{"formula": "the gas-phase dissociative ionization e⁻ + Al(CF3)Cl → AlCl⁺ + CF3 + 2 e⁻", "xc": "CCSD(T)//ωB97X-D3(BJ)", "remark": "not checked against measurements", "thermochemical reaction threshold ΔE(0 K) [eV]": 10.50}
{"formula": "gas-phase dissociative ionization e⁻ + YCl2(OiPr) → YCl2⁺ + OiPr + 2 e⁻", "xc": "PBE0-D3(BJ)//ωB97X-D3(BJ)", "remark": "not checked against measurements", "thermochemical reaction threshold ΔE(0 K) [eV]": 11.51}
{"formula": "reaction AlCl2(OH)(g) + e⁻ → AlCl2⁺(g) + OH⁻(g) + e⁻", "xc": "B2GP-PLYP-D3(BJ)//ωB97X-D3(BJ)", "remark": "not checked against measurements", "thermochemical reaction threshold ΔE(0 K) [eV]": 11.47}
{"formula": "gas-phase dissociative ionization e⁻ + NEt → CH3CHN⁺ (rearranged) + H + 2 e⁻", "case": "parent molecule: ethylnitrene", "xc": "PBE0-D3(BJ)//ωB97X-D3(BJ)", "remark": "not checked against measurements", "thermochemical reaction threshold ΔE(0 K) [eV]": 7.87}